isolated neutral B–Sc atom pair, lowest-energy spin-unrestricted solution found / scalar-relativistic r2SCAN / 2M_S at R = 1.4 Å 0.00 / 2M_S at R = 1.5 Å 0.00 / 2M_S at R = 1.6 Å 0.00 / 2M_S at R = 1.8 Å 4
isolated neutral Ta–Tl atom pair, lowest-energy spin-unrestricted solution found / scalar-relativistic LDA (remark: unlike r2SCAN's) / 2M_S at R = 1.8 Å 0.00 / 2M_S at R = 2 Å 0.00 / 2M_S at R = 2.2 Å 0.00 / 2M_S at R = 2.4 Å 4
isolated neutral Ga–Rb atom pair, lowest-energy spin-unrestricted solution found / scalar-relativistic r2SCAN / 2M_S at R = 0.6 Å 4 / 2M_S at R = 0.7 Å 2 / 2M_S at R = 0.8 Å 2 / 2M_S at R = 0.9 Å 2 / 2M_S at R = 1 Å 2 / 2M_S at R = 1.1 Å 2
an isolated pair of neutral H and Si atoms, lowest electronic state found, spin-unrestricted / scalar-relativistic Hartree-Fock (remark: unlike r2SCAN's) / 2M_S at R = 0.6 Å 3
isolated neutral S–Pb atom pair, lowest-energy spin-unrestricted solution found / scalar-relativistic r2SCAN / 2M_S at R = 1.3 Å 0.00 / 2M_S at R = 1.4 Å 0.00 / 2M_S at R = 1.5 Å 0.00 / 2M_S at R = 1.6 Å 0.00 / 2M_S at R = 1.8 Å 0.00 / 2M_S at R = 2 Å 0.00
isolated neutral K–Hf atom pair, lowest-energy spin-unrestricted solution found / scalar-relativistic ωB97M-V (remark: unlike r2SCAN's) / 2M_S at R = 0.4 Å 1 / 2M_S at R = 0.8 Å 3
isolated neutral Zn–Ir atom pair, lowest-energy spin-unrestricted solution found / scalar-relativistic LDA (remark: unlike r2SCAN's) / 2M_S at R = 2 Å 1
isolated neutral Au–Tl atom pair, lowest-energy spin-unrestricted solution found / scalar-relativistic PBE0 (remark: unlike r2SCAN's) / 2M_S at R = 0.5 Å 2
isolated neutral Si–Lu atom pair, lowest-energy spin-unrestricted solution found / scalar-relativistic r2SCAN / 2M_S at R = 0.25 Å 1 / 2M_S at R = 0.3 Å 1 / 2M_S at R = 0.35 Å 3 / 2M_S at R = 0.4 Å 3 / 2M_S at R = 0.45 Å 3 / 2M_S at R = 0.5 Å 3
isolated neutral Al–Au atom pair, lowest-energy spin-unrestricted solution found / scalar-relativistic r2SCAN / 2M_S at R = 0.6 Å 2 / 2M_S at R = 0.7 Å 2 / 2M_S at R = 0.8 Å 2 / 2M_S at R = 0.9 Å 4 / 2M_S at R = 1.1 Å 2 / 2M_S at R = 1.2 Å 2
isolated neutral Cu–Mo atom pair, lowest-energy spin-unrestricted solution found / scalar-relativistic r2SCAN / 2M_S at R = 2.2 Å 5
isolated neutral C–Pd atom pair, lowest-energy spin-unrestricted solution found / scalar-relativistic LDA (remark: unlike r2SCAN's) / 2M_S at R = 0.6 Å 0.00
isolated neutral Nb–Sb atom pair, lowest-energy spin-unrestricted solution found / scalar-relativistic r2SCAN (remark: spin-contaminated, so the true ground state's may differ) / 2M_S at R = 2.4 Å 2
an isolated pair of neutral C and Ca atoms, lowest electronic state found, spin-unrestricted / scalar-relativistic MP2 (remark: unlike r2SCAN's) / 2M_S at R = 0.15 Å 2 / 2M_S at R = 1.8 Å 4
isolated neutral S–Ar atom pair, lowest-energy spin-unrestricted solution found / scalar-relativistic r2SCAN / 2M_S at R = 2.8 Å 2 / 2M_S at R = 3 Å 2 / 2M_S at R = 3.25 Å 2
an isolated pair of neutral Zr and Ba atoms, lowest electronic state found, spin-unrestricted / scalar-relativistic Hartree-Fock (remark: unlike r2SCAN's) / 2M_S at R = 0.45 Å 4 / 2M_S at R = 2 Å 6 / 2M_S at R = 2.4 Å 4
isolated neutral Zn–Pb atom pair, lowest-energy spin-unrestricted solution found / scalar-relativistic PBE0 (remark: unlike r2SCAN's) / 2M_S at R = 0.35 Å 4
isolated neutral Fe–Rh atom pair, lowest-energy spin-unrestricted solution found / scalar-relativistic MP2 (remark: unlike r2SCAN's) / 2M_S at R = 0.9 Å 1 / 2M_S at R = 1.4 Å 1 / 2M_S at R = 1.6 Å 1
an isolated pair of neutral Ne and Hg atoms, lowest electronic state found, spin-unrestricted / scalar-relativistic r2SCAN / 2M_S at R = 0.6 Å 2 / 2M_S at R = 0.7 Å 2 / 2M_S at R = 0.8 Å 2 / 2M_S at R = 0.9 Å 2 / 2M_S at R = 1 Å 2 / 2M_S at R = 1.1 Å 2
isolated neutral Ni–Nb atom pair, lowest-energy spin-unrestricted solution found / scalar-relativistic r2SCAN / 2M_S at R = 0.6 Å 5 / 2M_S at R = 0.7 Å 3 / 2M_S at R = 0.8 Å 3 / 2M_S at R = 0.9 Å 3 / 2M_S at R = 1 Å 3 / 2M_S at R = 1.1 Å 3
isolated neutral Ca–Ba atom pair, lowest-energy spin-unrestricted solution found / scalar-relativistic r2SCAN (remark: spin-contaminated, so the true ground state's may differ) / 2M_S at R = 2.8 Å 2 / 2M_S at R = 3 Å 2 / 2M_S at R = 3.25 Å 2
isolated neutral Ne–Cr atom pair, lowest-energy spin-unrestricted solution found / scalar-relativistic PBE0 (remark: unlike r2SCAN's) / 2M_S at R = 1.6 Å 4
an isolated pair of neutral Be and W atoms, lowest electronic state found, spin-unrestricted / scalar-relativistic CCSD(T) (remark: unlike r2SCAN's) / 2M_S at R = 0.25 Å 2 / 2M_S at R = 0.3 Å 2 / 2M_S at R = 0.35 Å 2
isolated neutral Be–In atom pair, lowest-energy spin-unrestricted solution found / scalar-relativistic CCSD(T) (remark: unlike r2SCAN's) / 2M_S at R = 1.8 Å 1
an isolated pair of neutral N and Fe atoms, lowest electronic state found, spin-unrestricted / scalar-relativistic LDA (remark: unlike r2SCAN's) / 2M_S at R = 0.35 Å 1 / 2M_S at R = 0.4 Å 1 / 2M_S at R = 0.45 Å 1 / 2M_S at R = 0.5 Å 1 / 2M_S at R = 1.3 Å 1 / 2M_S at R = 1.4 Å 1
isolated neutral Mn–Os atom pair, lowest-energy spin-unrestricted solution found / scalar-relativistic MP2 (remark: less sure, as one determinant describes the pair poorly; unlike r2SCAN's) / 2M_S at R = 1.5 Å 1 / 2M_S at R = 1.6 Å 1
isolated neutral Be–Hf atom pair, lowest-energy spin-unrestricted solution found / scalar-relativistic LDA (remark: unlike r2SCAN's) / 2M_S at R = 0.25 Å 2 / 2M_S at R = 0.3 Å 0.00 / 2M_S at R = 1.8 Å 2 / 2M_S at R = 2 Å 4
an isolated pair of neutral Zr and Cs atoms, lowest electronic state found, spin-unrestricted / scalar-relativistic MP2 (remark: less sure, as one determinant describes the pair poorly; unlike r2SCAN's) / 2M_S at R = 2.6 Å 3
isolated neutral Br–Ru atom pair, lowest-energy spin-unrestricted solution found / scalar-relativistic CCSD(T) (remark: unlike r2SCAN's) / 2M_S at R = 1 Å 1 / 2M_S at R = 1.5 Å 1
isolated neutral Rb–Sb atom pair, lowest-energy spin-unrestricted solution found / scalar-relativistic r2SCAN / 2M_S at R = 1.3 Å 0.00 / 2M_S at R = 1.4 Å 0.00 / 2M_S at R = 1.5 Å 0.00 / 2M_S at R = 1.6 Å 0.00 / 2M_S at R = 1.8 Å 0.00 / 2M_S at R = 2 Å 0.00
isolated neutral Nb–Xe atom pair, lowest-energy spin-unrestricted solution found / scalar-relativistic r2SCAN / 2M_S at R = 1.4 Å 5 / 2M_S at R = 1.5 Å 5 / 2M_S at R = 1.6 Å 5 / 2M_S at R = 1.8 Å 5 / 2M_S at R = 2 Å 5 / 2M_S at R = 2.2 Å 5
an isolated pair of neutral Fe and Pt atoms, lowest electronic state found, spin-unrestricted / scalar-relativistic Hartree-Fock (remark: unlike r2SCAN's) / 2M_S at R = 0.45 Å 2 / 2M_S at R = 1.3 Å 4 / 2M_S at R = 1.6 Å 6 / 2M_S at R = 1.8 Å 6